Simulation summary

one-shot HSE06 on r2SCAN+rVV10 orbitals and geometries gives a free-standing wurtzite (P6_3mc) ZnO(0001) slab with 4 cation layers (2×2 cell, with 1 × (O²⁻ added on the positive face and O²⁻ taken off on the negative face) per 36 Å² cell) (remark: not checked against measurements) a surface energy (mean of both faces) of 1.49 J/m^2 and a formation energy E_f with respect to bulk wurtzite (P63mc) of 419.0 meV per cation.

RPBE//rev-vdW-DF2 predicts that C5H5* → cyclo[CCHCHCHCH]* + H* on Al/Co-terminated CoAl(110) has an activation barrier relative to the adsorbed reactant of 0.66 eV.

BEEF-vdW on rescaled rev-vdW-DF2 geometries gives an interstitial O atom beneath the IrSi(011) surface with Si termination (axes b < a < c, the most weakly bound atom of an adsorbed layer of 5.1 O atoms/nm² (4 per cell), with the others left on the surface, most stable site 2.15 to 4.3 Å deep) (remark: the same calculation in rev-vdW-DF2 missed its lab check on pure metals; the layer reconstructs the surface, and other reconstructions may be lower; a whole plane shifted sideways, so it may depend on the slab's size; metastable, as a structure with another adatom moved lies lower; reference state: metastable, as a structure with a displaced host atom lies lower) an E_rel with respect to O_ads of 1.98 eV.

transition-state theory on HSE06-D3(BJ)//r2SCAN+rVV10 gives MoO2Cl2 adsorbed on a full inhibitor layer of dichlorodimethylsilane (bound by SiMe2Cl2 + H* → SiC2H6Cl* + HCl; 3.6 per nm²), less one molecule per cell, on OH-terminated amorphous Al2O3 (7.2 OH nm⁻²) (1.11 nm² of surface per supercell) (remark: not checked against measurements; one patch of a glass that a learned potential made; the slab has a lower form; with estimated vibrations) a molecular desorption activation energy from the local Arrhenius slope at 400 °C of 0.69 eV, a decadic logarithm of the molecular desorption rate constant in s⁻¹ at 250 °C of 9.7, a decadic logarithm of the molecular desorption rate constant in s⁻¹ at 400 °C of 11.3 and a decadic logarithm of the molecular desorption rate constant in s⁻¹ at 550 °C of 12.2.